First-principles data

With r²SCAN, we obtain for SrEu (space group Cmmm) (+4.5% shear strain between [010] and [001]) a net magnetization of 0.00 Bohr magnetons per atom.
With GGA-PBE, we obtain for Ca2TiMnO6 (space group Fm-3m) (remark: not the ground state) a net magnetization of 0.30 Bohr magnetons per atom.
With vdW-DF, we obtain for NaMnO2 (space group P-1) (-0.5% uniaxial strain along [001]) a net magnetization of 0.00 Bohr magnetons per atom.
Calculations on Fe3Ni3AlSb (space group Amm2) (-1.5% biaxial strain in the (001) plane) with GGA-PBE yield a net magnetization of 0.78 Bohr magnetons per atom.
Calculations on CoCuAl (space group Imma) with WC yield a net magnetization of 0.29 Bohr magnetons per atom.
Calculations on EuBaHfTiO6 (space group F-43m) (-1% biaxial strain in the (001) plane) with GGA-PBE yield a net magnetization of 0.70 Bohr magnetons per atom.
Calculations on Co2PdPtCu4 (space group P4mm) (+1.5% biaxial strain in the (001) plane) with PW91 yield a net magnetization of 0.49 Bohr magnetons per atom.
With PW91, we obtain for isoferroplatinum (Pt3Fe) (remark: not the ground state) a net magnetization of 1.08 Bohr magnetons per atom. In the lab, Pt3Fe (disordered fcc, Fm-3m) shows a saturation moment per atom of 1 μB (disordered by cold working, low temperature).
With vdW-DF-C09, we obtain for Mo2VReS8 (space group P-6m2) a net magnetization of 0.06 Bohr magnetons per atom.
With PBE+U, we obtain for Cs2K2Co2O5 (space group P21/c) a net magnetization of 0.00 Bohr magnetons per atom.
With r²SCAN, we obtain for FeAs (space group P63/mmc) (remark: not the ground state) a net magnetization of 1.24 Bohr magnetons per atom.
Calculations on La2MnPtO6 (space group P21/c) with r²SCAN yield a net magnetization of 0.00 Bohr magnetons per atom.
With PBE+U, we obtain for Cu2V3BiO8 (space group P-1) a net magnetization of 0.21 Bohr magnetons per atom.
With r²SCAN, we obtain for Cr3CoO6 (space group Pc) a net magnetization of 0.30 Bohr magnetons per atom.
Calculations on Sr2RuNbO6 (space group I4/m) with rSCAN yield a net magnetization of 0.10 Bohr magnetons per atom.
With GGA-PBEsol, we obtain for Sr2CuCoO6 (space group P4/mmm) (+2% uniaxial strain along [100]) a net magnetization of 0.31 Bohr magnetons per atom.